Computed values

When the aqueous cleavage of the Ti-N bond of Ti(NH2)3-NHTi(NH2)3 (a cluster model of a nitrogen-rich nitride of Ti) by HO2⁻ (keeping its O-O bond) (3 additional explicit H₂O, etchant at 1 mol L⁻¹, path starting with binding of the new group at the metal center) is calculated with ωB97M-V/SMD//B3LYP-D4 (remark: this method missed its lab check; includes the metal's uptake of water; the metal may hold too few waters; forms with a further bridge, which can be much lower, were left out), the third-intermediate electronic energy relative to separated reactants, before bond cleavage with a new non-water group on the metal centre is -461.4 kJ/mol, the electronic energy of the fourth intermediate relative to the separated reactants (with the bond whole and a new group other than water on the metal) is -533.8 kJ/mol, the electronic energy of the fourth transition structure (breaking of the Ti–N bond) measured from the reactants at infinite separation is -482.5 kJ/mol and the relative electronic energy of the product complex (separated reactants set to zero) is -512.3 kJ/mol.